DFT results

| Formula | System | Theory | Remark | Bond-averaged O-Al ICOHP for added O atoms with Al coordination number 3 [eV] | Average covalent bond order ICOBI between O and Al for newly added O bonded to 3 Al |
|---|---|---|---|---|---|
| initially clean NiAl(110) after adsorption of 8.7 O atoms per nm² | simulation cell with a 0.92 nm² cross-section parallel to the surface | r2SCAN+rVV10 | a rebuilt layer, which a real surface needn't reach; from a provisional projection; r2SCAN+rVV10's magnetism here may be an artefact | -5.29 | 0.50 |